DFT results

r2SCAN gives W5Pb (space group Cmmm) (remark: without LO-TO splitting) a highest Γ-point phonon frequency of 214 cm-1.
PBEsol gives ordered Hf0.75Zr0.25O2 (space group C2/m) (remark: without LO-TO splitting) a highest Γ-point phonon frequency of 782 cm-1.
HSE06 gives ordered Na0.8Li0.2I (space group Immm) (remark: without LO-TO splitting) a highest Γ-point phonon frequency of 203 cm-1.
r2SCAN gives Sr4Se3Te (space group I4/mmm) (remark: without LO-TO splitting) a highest Γ-point phonon frequency of 165 cm-1.
r²SCAN+rVV10 predicts that ZrPt2S2Te4 (space group P3m1) (remark: without LO-TO splitting) has a highest Γ-point phonon frequency of 300 cm-1.
HSE06 predicts that In2GaAsBi2 (space group I-4m2) (remark: without LO-TO splitting) has a highest Γ-point phonon frequency of 199 cm-1.
PET-OMat-S (machine-learned potential) predicts that HfCuSi2 (space group P4/nmm) (-1.2% biaxial strain in the (001) plane) (remark: without LO-TO splitting) has a highest Γ-point phonon frequency of 355 cm-1.
rVV10 predicts that ZrMoS4 (space group Pm) (remark: without LO-TO splitting) has a highest Γ-point phonon frequency of 368 cm-1.
r2SCAN gives CaLaAgCu (space group F-43m) (remark: without LO-TO splitting) a highest Γ-point phonon frequency of 172 cm-1.
r2SCAN gives Sc2CuAgSn2S6 (space group Cm) (uniaxial [100] strain of +1%) (remark: without LO-TO splitting) a highest Γ-point phonon frequency of 354 cm-1.
PBEsol gives In4N3As (space group P3m1) (-3.6% uniaxial strain along [0001], other dimensions held) (remark: doubtful: the k-mesh, or the interpolation on it, may be too coarse; without LO-TO splitting) a highest Γ-point phonon frequency of 549 cm-1.
MACE-MPA-0 (machine-learned potential) gives In4AlAs3Sb2 (space group R3m) (+0.75% equibiaxial strain in (0001)) (remark: without LO-TO splitting) a highest Γ-point phonon frequency of 270 cm-1.
r2SCAN predicts that La2Au4Zn2GaSn (space group C222) (remark: without LO-TO splitting) has a highest Γ-point phonon frequency of 188 cm-1.
SOGGA gives HfCu (space group P4/nmm) (remark: without LO-TO splitting) a highest Γ-point phonon frequency of 186 cm-1.
HSE06 gives Li3AsSe3S (space group Cm) (remark: without LO-TO splitting) a highest Γ-point phonon frequency of 397 cm-1.
HSE06 gives TiCu5Sb (space group P4/mmm) (remark: without LO-TO splitting) a highest Γ-point phonon frequency of 244 cm-1.